Calculated properties

SCAN predicts that TaPd (space group P4/nmm) has a volume of 16.1 Å³ per atom.